Calculated properties

With binary-encounter-Bethe (BEB) theory on Hartree-Fock orbitals with an ωB97M-V threshold, we obtain for gaseous GeMeEt (name: ethyl(methyl)germanium) (remark: not checked against measurements) a peak total electron-impact ionisation cross-section of 12.6 Å² and an E(σ_max) for electron-impact ionization of 66 eV.
With r²SCAN, we obtain for Si at the Σ7 (321)[-111] symmetric tilt grain boundary in fcc Rh (most stable interstitial site, one solute atom per 0.81 nm²) (remark: this method missed its lab check) a ΔE_seg (bulk Rh substitutional reference, negative = exothermic segregation) of -0.56 eV.
With r2SCAN on r2SCAN+rVV10 geometries, we obtain for the adsorbed product of the step O-H* + O-SiMe2(NMe2)* → (O)2SiMe2* + HNMe2 (earlier: SiMe2(NMe2)2 binds at O-H and loses NMe2 as HNMe2) on amorphous SiO2 with 4.1 OH per nm² (coverage 0.69 per nm²) (remark: one small patch, and a learned potential made the glass; the surface is metastable, as it has a lower form; the product may have lower forms) an adsorbate-induced VL shift vs. the surface before adsorption of -0.29 eV.
Calculations on the Sc_Al substitutional defect at the Al₃Sc(111)/Ru(0001) coincidence-lattice interface (substituting on the most open Al site, one antisite atom per 0.87 nm², matched at 3:13 surface cells, rotated by 16.1°, Ru strained by 2.7% and 2.7%) with r²SCAN (remark: not checked against measurements; an idealized interface, with no sites tried inside the Ru) yield a ΔE_seg from a substitutional site in bulk Al₃Sc (negative = attractive) of -0.14 eV.
With r²SCAN, we obtain for Bi on Al's site at the top of the slip by 1/6[11-2] on (111) in Al [Fm-3m] a shortest interatomic distance from Bi at the site adjacent to the fault plane (closest site) of 2.934 Å, a distance between Bi and its closest neighboring atom, far from the fault of 2.942 Å and a ΔV_rel at a site remote from the fault plane of 18.9 Å3.
With PBE0-D3(BJ), we obtain for the gas-phase reaction WH6 + NH3 → WH5(NH2) + H2 a modulus of the imaginary harmonic frequency of the transition structure of 1395 cm-1, a breaking N-H bond length in the transition state of 1.276 Å, a breaking W-H bond length in the transition state of 1.869 Å, a TS H-H distance (new bond) of 1.081 Å and a d_TS(W-N), forming bond of 2.086 Å.
Calculations on a Ta atom (in Cl4Ta; bonded to 4 Cl, and to 2 Ru of the surface) of the adsorbed product of the step TaCl5 → TaCl4* + Cl* on adsorbate-free Ru (0001) facet (adsorbate coverage of 0.99 per nm²) with PBEsol ΔSCF on r2SCAN+rVV10 geometries (remark: not checked against measurements; the product may have lower forms; less sure for a transition metal in a compound) yield a Ta 4f7/2 BE shift from Ta with 5 bonded Cl neighbors in TaCl₅ vapor (WF of the adsorbate-free surface added) of -4.20 eV.
Calculations on an ordered monolayer of the phosphonic acid C12H11O3P (R-PO(OH)2 → RPO3H* + ½ H2, R = biphenyl-4-yl) on unfunctionalized TiN(100) (coverage 3.74 molecules nm⁻², 1 per surface cell) with BEEF-vdW on rev-vdW-DF2 geometries (remark: this kind of calculation missed its lab check; such changes were mostly too negative) yield a work function shift relative to the uncoated surface of 0.28 eV.
With PBE0-D3(BJ), we obtain for gaseous ZrH (remark: spin-orbit coupling is treated only roughly; a ground state's spin is unsure) a BS-doublet energy relative to the quartet state of 22.6 kJ mol⁻¹.
With r2SCAN+rVV10, we obtain for Mn adatom on freestanding O-doped divacancy graphene with 4 O atoms substituted at the vacancy edge (landing site, 70 atoms in the sheet supercell) a vacuum level on the atom's side minus Fermi level of 3.97 eV.
With HSE06, we obtain for C on O's site in cubic SrTiO3 [Pm-3m] (remark: a further charge may be stable) a maximum stable charge state, q_max of 4 e and a lowest stable charge state of -2 e.
With rev-vdW-DF2, we obtain for γ′-Ni3Al [Pm-3m] an ω_max (no LO–TO splitting) of 342 cm-1, a zero-point energy of 0.041 eV per atom and a S_vib at 298 K per mole of formula units of 105.6 J/(mol K).